First-principles data

Q: What does r2SCAN give for an O atom (bonded to 1 In and 2 Ga; 2.96 Å from the defect) at an O vacancy (charge 0; the missing O was bonded to 1 In, 1 Ga and 1 Zn; nearest metals Ga at 1.6 Å, Zn at 1.6 Å, In at 2.0 Å, In at 3.5 Å and Ga at 3.6 Å) in amorphous In-Ga-Zn oxide (In:Ga:Zn = 2:1:2) (remark: such values missed their lab check; a learned potential made the glass)?
A: The ¹⁷O C_Q is -3.51 MHz and the EFG asymmetry parameter η is 0.55.

Task: estimate the HSE06 on r²SCAN geometries result for an O atom (bonded to 2 In and 2 Zn at 2.00 to 2.35 Å) in low-density non-crystalline InGaZnO4 (mass density 5.24 g/cm³) (quenched structure 7, no defects) (remark: such values missed their lab check; a learned potential made the glass; the sign means little, as η is near 1).
Answer: ¹⁷O C_Q -1.69 MHz

Q: What does r2SCAN give for an O atom (bonded to 2 In and 1 Ga; 3.69 Å from the defect) at interstitial H (charge +1; as a hydroxyl; nearest metals Zn at 2.4 Å, In at 2.6 Å, Ga at 2.6 Å, In at 2.7 Å and In at 2.8 Å) in amorphous multicomponent oxide with In, Ga and Zn cations in a mole ratio of 10:1:1 (remark: such values missed their lab check; a learned potential made the glass)?
A: The ¹⁷O C_Q is 4.34 MHz and the EFG asymmetry parameter η is 0.58.

Q: What does LAK on r²SCAN geometries give for an O atom (bonded to 3 In and 1 Zn; 3.26 Å from the defect) at an O vacancy (charge +2; the missing O was bonded to 3 In and 1 Zn; nearest metals In at 2.3 Å, Zn at 2.5 Å, In at 2.7 Å, In at 3.2 Å and In at 3.3 Å) in amorphous In-Zn-O with In:Zn = 1:2 (remark: such values missed their lab check; a learned potential made the glass)?
A: The ¹⁷O C_Q is 1.86 MHz.

Task: estimate the LAK on r²SCAN geometries result for an O atom (bonded to 3 In; 3.17 Å from the defect) at an O vacancy (charge 0; the missing O was bonded to 3 In; nearest metals In at 1.5 Å, In at 2.1 Å, In at 2.5 Å, Zn at 2.8 Å and Zn at 3.3 Å) in amorphous multicomponent oxide with In, Ga and Zn cations in a mole ratio of 4:2:3 (remark: such values missed their lab check; a learned potential made the glass; the sign means little, as η is near 1).
Answer: ¹⁷O C_Q 3.29 MHz

Task: estimate the LAK on r²SCAN geometries result for an O atom (bonded to 1 In and 2 Ga; 3.56 Å from the defect) at an O vacancy (charge 0; the missing O was bonded to 3 In and 1 Ga; nearest metals In at 1.5 Å, In at 1.9 Å, Ga at 2.4 Å, In at 2.8 Å and Zn at 3.2 Å) in amorphous multicomponent oxide with In, Ga and Zn cations in a mole ratio of 2:1:1 (remark: such values missed their lab check; a learned potential made the glass; includes a lasting rearrangement of the glass).
Answer: ¹⁷O C_Q 3.45 MHz

Task: estimate the LAK on r²SCAN geometries result for an O atom (bonded to 2 In, 1 Ga and 1 Zn; 3.10 Å from the defect) at an O vacancy holding one H (charge -1; as H on metal; the missing O was bonded to 1 Ga and 2 Zn; nearest metals In at 1.6 Å, In at 1.8 Å, Zn at 1.9 Å, Zn at 3.5 Å and In at 3.6 Å) in amorphous multicomponent oxide with In, Ga and Zn cations in a mole ratio of 5:1:3 (remark: such values missed their lab check; a learned potential made the glass; it may ionize in a larger cell; metals trap two of the electrons, and in HSE06 such forms are almost never as stable as charge +1).
Answer: ¹⁷O C_Q 1.87 MHz

Q: What does HSE06 on r²SCAN geometries give for an O atom (bonded to 1 Ga and 2 Zn; 3.29 Å from the defect) at an O vacancy holding one H (charge +1; as H on metal; the missing O was bonded to 2 Ga and 1 Zn; nearest metals Ga at 1.9 Å, Ga at 2.0 Å, Ga at 3.2 Å, Ga at 3.3 Å and Zn at 3.5 Å) in amorphous Ga-Zn-O with Ga:Zn = 5:1 (remark: such values missed their lab check; a learned potential made the glass; the sign means little, as η is near 1)?
A: The ¹⁷O C_Q is -5.61 MHz.

Q: What does LAK on r²SCAN geometries give for an O atom (bonded to 2 In and 2 Ga; 3.66 Å from the defect) at an O vacancy (charge +2; the missing O was bonded to 1 In and 2 Ga; nearest metals Ga at 2.1 Å, In at 2.1 Å, Ga at 2.2 Å, Ga at 2.6 Å and Ga at 3.4 Å) in amorphous In-Ga-O with In:Ga = 1:2 (remark: such values missed their lab check; a learned potential made the glass; includes a lasting rearrangement of the glass)?
A: The ¹⁷O C_Q is -1.26 MHz.

Task: estimate the HSE06 on r²SCAN geometries result for an O atom (bonded to 4 In; 2.65 Å from the defect) at an O vacancy holding one H (charge -1; as H on metal; the missing O was bonded to 2 In and 1 Ga; nearest metals In at 1.7 Å, In at 1.8 Å, In at 2.1 Å, In at 3.0 Å and In at 3.6 Å) in amorphous In-Ga-Zn oxide (In:Ga:Zn = 4:1:1) (remark: such values missed their lab check; a learned potential made the glass; it may ionize in a larger cell; metals trap two of the electrons, and in HSE06 such forms are almost never as stable as charge +1).
Answer: ¹⁷O C_Q 2.10 MHz

Q: What does HSE06 on r²SCAN geometries give for an O atom (bonded to 1 In, 1 Ga and 1 Zn; 3.91 Å from the defect) at interstitial H (charge -1; as a hydroxyl; nearest metals Zn at 2.5 Å, Zn at 2.5 Å, Zn at 2.6 Å, In at 2.7 Å and In at 2.7 Å) in amorphous In-Ga-Zn oxide (In:Ga:Zn = 2:1:3) (remark: such values missed their lab check; a learned potential made the glass; metals trap two of the electrons, and in HSE06 such forms are almost never as stable as charge +1; includes a lasting rearrangement of the glass)?
A: The ¹⁷O C_Q is 5.12 MHz.

Q: What does r2SCAN give for an O atom (bonded to 2 In and 1 Zn; 3.06 Å from the defect) at interstitial H (charge -1; as a hydroxyl; nearest metals In at 2.7 Å, In at 2.8 Å, In at 2.9 Å, In at 3.0 Å and Zn at 3.1 Å) in amorphous In-Ga-Zn oxide (In:Ga:Zn = 3:1:1) (remark: such values missed their lab check; a learned potential made the glass; metals trap two of the electrons, and in HSE06 such forms are almost never as stable as charge +1; includes a lasting rearrangement of the glass)?
A: The ¹⁷O C_Q is 4.54 MHz and the EFG asymmetry parameter η is 0.37.

Task: estimate the r2SCAN result for an O atom (bonded to 1 In and 3 Zn at 1.91 to 2.18 Å) in amorphous multicomponent oxide with In, Ga and Zn cations in a mole ratio of 1:1:4 (quenched structure 3, no defects) (remark: such values missed their lab check; a learned potential made the glass).
Answer: ¹⁷O C_Q 2.04 MHz and EFG asymmetry parameter η 0.51

Task: estimate the r2SCAN result for an O atom (bonded to 4 In; 3.39 Å from the defect) at interstitial H (charge -1; as H on metal; nearest metals In at 1.8 Å, In at 2.0 Å, In at 2.5 Å, In at 3.3 Å and In at 3.7 Å) in In2O3 (amorphous) (remark: such values missed their lab check; a learned potential made the glass; usually not the lowest form at this charge).
Answer: ¹⁷O C_Q 3.52 MHz and EFG asymmetry parameter η 0.26

Task: estimate the HSE06 on r²SCAN geometries result for an O atom (bonded to 2 In and 2 Zn; 3.60 Å from the defect) at interstitial H (charge -1; as H on metal; nearest metals Ga at 1.6 Å, In at 2.2 Å, Zn at 3.2 Å, Zn at 3.3 Å and Zn at 3.3 Å) in amorphous In-Ga-Zn oxide (In:Ga:Zn = 3:1:2) (remark: such values missed their lab check; a learned potential made the glass; usually not the lowest form at this charge).
Answer: ¹⁷O C_Q 2.80 MHz

Q: What does HSE06 on r²SCAN geometries give for an O atom (bonded to 2 In and 1 Zn; 3.00 Å from the defect) at an O vacancy (charge +2; the missing O was bonded to 1 In, 1 Ga and 2 Zn; nearest metals In at 2.4 Å, Zn at 2.5 Å, Zn at 2.8 Å, Ga at 3.0 Å and Ga at 3.3 Å) in amorphous multicomponent oxide with In, Ga and Zn cations in a mole ratio of 1:3:2 (remark: such values missed their lab check; a learned potential made the glass)?
A: The ¹⁷O C_Q is -5.29 MHz.

Task: estimate the LAK on r²SCAN geometries result for an O atom (of a hydroxyl; neighbours Ga at 1.94 Å (which has 5 O), In at 2.18 Å (5 O); H at 0.965 Å; 0.96 Å from the defect) at interstitial H (charge -1; as a hydroxyl; nearest metals Ga at 2.4 Å, Ga at 2.7 Å, In at 2.7 Å, Ga at 2.9 Å and Ga at 3.6 Å) in amorphous In-Ga-O with In:Ga = 1:5 (remark: such values missed their lab check; a learned potential made the glass; metals trap two of the electrons, and in HSE06 such forms are almost never as stable as charge +1; includes a lasting rearrangement of the glass).
Answer: ¹⁷O C_Q -7.10 MHz and EFG asymmetry parameter η 0.77

Task: estimate the LAK on r²SCAN geometries result for an O atom (bonded to 1 In and 2 Zn; 3.86 Å from the defect) at an O vacancy holding two H (charge 0; as two H on metals; the missing O was bonded to 3 In; nearest metals In at 2.0 Å, In at 2.4 Å, In at 2.5 Å, In at 2.6 Å and In at 3.1 Å) in amorphous multicomponent oxide with In, Ga and Zn cations in a mole ratio of 5:1:6 (remark: such values missed their lab check; a learned potential made the glass; includes a lasting rearrangement of the glass).
Answer: ¹⁷O C_Q -2.88 MHz

Task: estimate the LAK on r²SCAN geometries result for an O atom (bonded to 3 Ga; 3.61 Å from the defect) at an O vacancy holding one H (charge -1; as H on metal; the missing O was bonded to 3 Ga; nearest metals Ga at 1.3 Å, Ga at 1.8 Å, Ga at 2.5 Å, Ga at 3.0 Å and Ga at 3.1 Å) in Ga2O3 (amorphous) (remark: such values missed their lab check; a learned potential made the glass; metals trap two of the electrons, and in HSE06 such forms are almost never as stable as charge +1).
Answer: ¹⁷O C_Q 5.61 MHz

Q: What does LAK on r²SCAN geometries give for an O atom (bonded to 2 In and 2 Zn; 3.97 Å from the defect) at interstitial H (charge +1; as a hydroxyl; nearest metals Zn at 2.4 Å, Zn at 2.5 Å, Zn at 2.5 Å, Zn at 2.5 Å and In at 2.6 Å) in amorphous In-Zn oxide (In:Zn = 1:3) (remark: such values missed their lab check; a learned potential made the glass)?
A: The ¹⁷O C_Q is -1.40 MHz.

Task: estimate the HSE06 on r²SCAN geometries result for an O atom (bonded to 2 In and 2 Zn; 2.86 Å from the defect) at an O vacancy holding one H (charge +1; as H on metal; the missing O was bonded to 2 In and 2 Zn; nearest metals In at 2.1 Å, Zn at 2.2 Å, Zn at 2.6 Å, In at 2.6 Å and Zn at 3.3 Å) in amorphous In-Zn-O with In:Zn = 2:1 (remark: such values missed their lab check; a learned potential made the glass).
Answer: ¹⁷O C_Q -1.26 MHz

Task: estimate the r²SCAN with semicore states result for an O atom (bonded to 2 Ga and 1 Zn at 1.83 to 1.93 Å) in amorphous multicomponent oxide with In, Ga and Zn cations in a mole ratio of 2:2:1 (quenched structure 6, no defects) (remark: such values missed their lab check; a learned potential made the glass).
Answer: ¹⁷O C_Q 5.78 MHz

Q: What does HSE06 on r²SCAN geometries give for an O atom (bonded to 1 In and 2 Ga; 3.67 Å from the defect) at an O vacancy (charge 0; the missing O was bonded to 1 In and 2 Ga; nearest metals Ga at 1.6 Å, In at 1.6 Å, Ga at 2.7 Å, Ga at 3.0 Å and In at 3.2 Å) in amorphous In-Ga-O with In:Ga = 1:1 (remark: such values missed their lab check; a learned potential made the glass)?
A: The ¹⁷O C_Q is 5.36 MHz.

Q: What does LAK on r²SCAN geometries give for an O atom (bonded to 1 In and 2 Ga; 3.27 Å from the defect) at an O vacancy holding one H (charge -1; as H on metal; the missing O was bonded to 2 In, 1 Ga and 1 Zn; nearest metals Ga at 2.1 Å, In at 2.1 Å, Zn at 2.4 Å, In at 2.5 Å and In at 3.6 Å) in amorphous multicomponent oxide with In, Ga and Zn cations in a mole ratio of 3:2:1 (remark: such values missed their lab check; a learned potential made the glass; metals trap two of the electrons, and in HSE06 such forms are almost never as stable as charge +1; includes a lasting rearrangement of the glass)?
A: The ¹⁷O C_Q is 3.82 MHz.

Task: estimate the HSE06 on r²SCAN geometries result for an O atom (bonded to 3 In; 3.48 Å from the defect) at an O vacancy (charge 0; the missing O was bonded to 3 In and 1 Ga; nearest metals Ga at 1.5 Å, In at 1.8 Å, In at 2.4 Å, In at 3.3 Å and Ga at 3.3 Å) in amorphous In-Ga-O with In:Ga = 3:1 (remark: such values missed their lab check; a learned potential made the glass).
Answer: ¹⁷O C_Q 6.41 MHz

Task: estimate the LAK on r²SCAN geometries result for an O atom (bonded to 1 In, 1 Ga and 2 Zn; 2.54 Å from the defect) at interstitial H (charge -1; as H on metal; nearest metals Ga at 1.6 Å, Ga at 2.3 Å, Zn at 2.6 Å, Zn at 3.1 Å and Zn at 3.3 Å) in amorphous multicomponent oxide with In, Ga and Zn cations in a mole ratio of 1:3:6 (remark: such values missed their lab check; a learned potential made the glass; usually not the lowest form at this charge; the sign means little, as η is near 1).
Answer: ¹⁷O C_Q 2.10 MHz

Q: What does HSE06 on r²SCAN geometries give for an O atom (bonded to 1 In and 3 Zn; 3.43 Å from the defect) at interstitial H (charge -1; as a hydroxyl; nearest metals Zn at 2.5 Å, Zn at 2.6 Å, Zn at 2.7 Å, In at 2.8 Å and Zn at 3.0 Å) in amorphous In-Zn-O with In:Zn = 1:1 (remark: such values missed their lab check; a learned potential made the glass; it may ionize in a larger cell; metals trap two of the electrons, and in HSE06 such forms are almost never as stable as charge +1; includes a lasting rearrangement of the glass)?
A: The ¹⁷O C_Q is -1.21 MHz.

Q: What does LAK on r²SCAN geometries give for an O atom (bonded to 2 Ga and 1 Zn; 3.35 Å from the defect) at an O vacancy (charge 0; the missing O was bonded to 1 Ga and 2 Zn; nearest metals Ga at 1.5 Å, Zn at 1.6 Å, Zn at 2.0 Å, Ga at 3.1 Å and Zn at 3.6 Å) in amorphous Ga-Zn oxide (Ga:Zn = 1:2) (remark: such values missed their lab check; a learned potential made the glass)?
A: The ¹⁷O C_Q is 5.23 MHz.

Q: What does HSE06 on r²SCAN geometries give for an O atom (bonded to 2 In and 2 Ga at 1.82 to 2.22 Å) in amorphous In-Ga-O with In:Ga = 2:1 (quenched structure 2, no defects) (remark: such values missed their lab check; a learned potential made the glass)?
A: The ¹⁷O C_Q is -2.63 MHz.

Q: What does r2SCAN give for an O atom (bonded to 2 In and 2 Ga; 3.11 Å from the defect) at an O vacancy (charge 0; the missing O was bonded to 3 Ga; nearest metals Ga at 1.6 Å, Ga at 1.6 Å, Ga at 2.4 Å, Ga at 3.2 Å and Zn at 3.4 Å) in amorphous multicomponent oxide with In, Ga and Zn cations in a mole ratio of 1:2:1 (remark: such values missed their lab check; a learned potential made the glass)?
A: The ¹⁷O C_Q is -3.41 MHz and the EFG asymmetry parameter η is 0.31.

Task: estimate the HSE06 on r²SCAN geometries result for an O atom (bonded to 1 Ga and 3 Zn at 1.94 to 2.00 Å) in amorphous Ga-Zn-O with Ga:Zn = 1:5 (quenched structure 2, no defects) (remark: such values missed their lab check; a learned potential made the glass).
Answer: ¹⁷O C_Q -2.86 MHz